Simulation summary

| crystal | system | functional | remark | result |
|---|---|---|---|---|
| the reaction SiF2I* → SiF2* + I* on Ni-terminated δ-Ni2Si(100) (axes b < a < c) | - | harmonic transition-state theory on rev-vdW-DF2 | this method missed its lab check on barriers; a bond is so stretched that an adsorbate may be little more than its pieces | log₁₀ of the forward rate constant k$_{f}$ (s⁻¹) at 200 °C 10.2; log₁₀ of the forward rate constant k$_{f}$ (s⁻¹) at 300 °C 10.7; log₁₀ of the forward rate constant k$_{f}$ (s⁻¹) at 400 °C 11.0 |
| the reaction CHCCCH2CHCO* → CHCCCH2CHC* + O* on Rh(211) | - | harmonic transition-state theory on rev-vdW-DF2 | this method missed its lab check on barriers | log₁₀ of the forward rate constant k$_{f}$ (s⁻¹) at 200 °C 2.3; log₁₀ of the forward rate constant k$_{f}$ (s⁻¹) at 300 °C 4.0; log₁₀ of the forward rate constant k$_{f}$ (s⁻¹) at 400 °C 5.1; log10 of the reverse rate constant in s⁻¹ at 300 °C, per site at unit coverages 0.7 |
| reaction Mo(N(CH3)2)4* + H* → Mo(N(CH3)2)3* + HN(CH3)2* on Mo(110) | - | harmonic transition-state theory on optB88-vdW//rev-vdW-DF2 | the same calculation in rev-vdW-DF2 missed its lab check on barriers | base-10 logarithm of the per-site forward rate constant in s⁻¹ at 200 °C and unit coverages -2.0; base-10 logarithm of the per-site forward rate constant in s⁻¹ at 300 °C and unit coverages 0.7; base-10 logarithm of the per-site forward rate constant in s⁻¹ at 400 °C and unit coverages 2.5; log10 of the reverse rate constant in s⁻¹ at 300 °C, per site at unit coverages -7.0 |
| reaction acac* → CH3C(CH)O* + CH3CO* on Ir(111) | acac: acetylacetonate | harmonic transition-state theory on RPBE//rev-vdW-DF2 | - | log₁₀ of the forward rate constant k$_{f}$ (s⁻¹) at 200 °C 9.5; log₁₀ of the forward rate constant k$_{f}$ (s⁻¹) at 300 °C 10.1; log₁₀ of the forward rate constant k$_{f}$ (s⁻¹) at 400 °C 10.5; log10 of the reverse rate constant in s⁻¹ at 300 °C, per site at unit coverages 0.3 |
| cyclo[C(CH$_{2}$CH$_{3}$)(O)CHCHCHCH](ads) + O(ads) → cyclo[C(CH$_{2}$CH$_{3}$)(O)CCHCHCH](ads) + OH(ads) on Ru(10$\bar{1}$5) | - | harmonic transition-state theory on rev-vdW-DF2 | this method missed its lab check on barriers | base-10 logarithm of the per-site forward rate constant in s⁻¹ at 200 °C and unit coverages -1.4; base-10 logarithm of the per-site forward rate constant in s⁻¹ at 300 °C and unit coverages 1.1; base-10 logarithm of the per-site forward rate constant in s⁻¹ at 400 °C and unit coverages 2.9; log10 of the reverse rate constant in s⁻¹ at 300 °C, per site at unit coverages 2.7 |
| the reaction Sc(Me-amd)2* → Sc(CH3NC(CH3)NCH2)(Me-amd)* + H* on Al/Sc-terminated Al3Sc(111) | Me-amd: N,N'-dimethylacetamidinate | harmonic transition-state theory on r²SCAN+rVV10//rev-vdW-DF2 | the same calculation in rev-vdW-DF2 missed its lab check on barriers | log₁₀ of the forward rate constant k$_{f}$ (s⁻¹) at 200 °C 4.2; log₁₀ of the forward rate constant k$_{f}$ (s⁻¹) at 300 °C 5.7; log₁₀ of the forward rate constant k$_{f}$ (s⁻¹) at 400 °C 6.8; log10 of the reverse rate constant in s⁻¹ at 300 °C, per site at unit coverages 4.8 |
| surface decomposition of TiBr$_{4}$* to TiBr$_{3}$* + Br* on the Si termination of TiSi$_{2}$(111) in the C54 phase | - | harmonic transition-state theory on rev-vdW-DF2 | this method missed its lab check on barriers | log₁₀ of the forward rate constant k$_{f}$ (s⁻¹) at 200 °C 10.1; log₁₀ of the forward rate constant k$_{f}$ (s⁻¹) at 300 °C 10.5; log₁₀ of the forward rate constant k$_{f}$ (s⁻¹) at 400 °C 10.8; log10 of the reverse rate constant in s⁻¹ at 300 °C, per site at unit coverages 7.8; log10 of the reactive sticking coefficient at 300 °C 0.0 |
| reaction Cu(acac)2* → Cu(CH3C(O)CHC(CH2)O)(acac)* + H* on Al-terminated θ-CuAl2(001) precovered with 3.8 CH3 per nm² | 1.83 nm² cell, acac: acetylacetonate | harmonic transition-state theory on RPBE//rev-vdW-DF2 | the surface itself rearranges; it may split as it lands; the search may have missed a lower arrangement of the layer; may be too fast, as any rise to the separated fragments isn't counted | log₁₀ of the forward rate constant k$_{f}$ (s⁻¹) at 200 °C 1.6; log₁₀ of the forward rate constant k$_{f}$ (s⁻¹) at 300 °C 3.5; log₁₀ of the forward rate constant k$_{f}$ (s⁻¹) at 400 °C 4.8 |
| dissociation of adsorbed NH$_{2}$ into NH* and H* on Si-terminated Mo$_{3}$Si(110) | - | harmonic transition-state theory on rev-vdW-DF2 | this method missed its lab check on barriers | log₁₀ of the forward rate constant k$_{f}$ (s⁻¹) at 200 °C -0.5; log₁₀ of the forward rate constant k$_{f}$ (s⁻¹) at 300 °C 1.8; log₁₀ of the forward rate constant k$_{f}$ (s⁻¹) at 400 °C 3.5; log10 of the reverse rate constant in s⁻¹ at 300 °C, per site at unit coverages 4.5 |
| reaction Al(CH3)3* → Al(CH3)2* + CH3* on Al/Ni-terminated NiAl(110) precovered with 2.4 acac per nm² | 1.64 nm² cell, acac: acetylacetonate | harmonic transition-state theory on rev-vdW-DF2 | this method missed its lab check on clean surfaces' barriers; may be too fast, as any rise to the separated fragments isn't counted | log₁₀ of the forward rate constant k$_{f}$ (s⁻¹) at 200 °C 10.8; log₁₀ of the forward rate constant k$_{f}$ (s⁻¹) at 300 °C 11.2; log₁₀ of the forward rate constant k$_{f}$ (s⁻¹) at 400 °C 11.5; log10(reaction probability per collision from the gas) at 300 °C, site blocking by the layer ignored -3.6 |
| scission of surface-bound Rh(CO)$_{2}$ into surface-bound Rh(CO) and CO on the Al/Rh termination of RhAl(110) | - | harmonic transition-state theory on RPBE//rev-vdW-DF2 | - | log₁₀ of the forward rate constant k$_{f}$ (s⁻¹) at 200 °C 6.7; log₁₀ of the forward rate constant k$_{f}$ (s⁻¹) at 300 °C 7.8; log₁₀ of the forward rate constant k$_{f}$ (s⁻¹) at 400 °C 8.6; log10 of the reverse rate constant in s⁻¹ at 300 °C, per site at unit coverages 8.6 |
| the reaction SiClN(CH3)2* → N(CH3)2* + SiCl* on Si-terminated IrSi(011) (axes b < a < c) | - | harmonic transition-state theory on optB88-vdW//rev-vdW-DF2 | the same calculation in rev-vdW-DF2 missed its lab check on barriers | log₁₀ of the forward rate constant k$_{f}$ (s⁻¹) at 200 °C 5.5; log₁₀ of the forward rate constant k$_{f}$ (s⁻¹) at 300 °C 7.0; log₁₀ of the forward rate constant k$_{f}$ (s⁻¹) at 400 °C 8.0; log10 of the reverse rate constant in s⁻¹ at 300 °C, per site at unit coverages 10.9 |
| decomposition of surface-bound W(CH$_{3}$C(CH$_{2}$)(CH$_{3}$)N) to adsorbed W and adsorbed CH$_{3}$C(CH$_{2}$)(CH$_{3}$)N on tungsten (110) | - | harmonic transition-state theory on RPBE//rev-vdW-DF2 | the saddle is mainly another motion than the bond's breaking | log₁₀ of the forward rate constant k$_{f}$ (s⁻¹) at 200 °C 10.4; log₁₀ of the forward rate constant k$_{f}$ (s⁻¹) at 300 °C 10.8; log₁₀ of the forward rate constant k$_{f}$ (s⁻¹) at 400 °C 11.0; log10 of the reverse rate constant in s⁻¹ at 300 °C, per site at unit coverages 8.8 |
| bond cleavage in SiHCl$_{3}$* yielding SiCl$_{3}$* and H* on the Ni/Si-terminated (111) facet of NiSi decorated with Si adatoms at 2.6 nm⁻² | 1.16 nm² cell | harmonic transition-state theory on rev-vdW-DF2 | this method missed its lab check on clean surfaces' barriers; may be too fast, as any rise to the separated fragments isn't counted | log₁₀ of the forward rate constant k$_{f}$ (s⁻¹) at 200 °C 7.6; log₁₀ of the forward rate constant k$_{f}$ (s⁻¹) at 300 °C 8.3; log₁₀ of the forward rate constant k$_{f}$ (s⁻¹) at 400 °C 8.8; log10 of the reactive sticking coefficient at 300 °C -4.5 |
| bond cleavage in SiHCH$_{3}$* yielding CH$_{3}$* and SiH* on a hexagonal MoSi$_{2}$(10$\bar{1}$1) surface terminated by Si atoms | - | harmonic transition-state theory on r²SCAN+rVV10//rev-vdW-DF2 | the same calculation in rev-vdW-DF2 missed its lab check on barriers | log₁₀ of the forward rate constant k$_{f}$ (s⁻¹) at 200 °C 0.5; log₁₀ of the forward rate constant k$_{f}$ (s⁻¹) at 300 °C 2.6; log₁₀ of the forward rate constant k$_{f}$ (s⁻¹) at 400 °C 4.1; log10 of the reverse rate constant in s⁻¹ at 300 °C, per site at unit coverages 0.4 |
| splitting of surface-bound CHOH into surface-bound HCO and one hydrogen adatom on the (001) face of beta-Mo$_{2}$N terminated by molybdenum and nitrogen | - | harmonic transition-state theory on r²SCAN+rVV10//rev-vdW-DF2 | the same calculation in rev-vdW-DF2 missed its lab check on barriers; the program warned about an electronic state | log₁₀ of the forward rate constant k$_{f}$ (s⁻¹) at 200 °C 6.7; log₁₀ of the forward rate constant k$_{f}$ (s⁻¹) at 300 °C 7.8; log₁₀ of the forward rate constant k$_{f}$ (s⁻¹) at 400 °C 8.6 |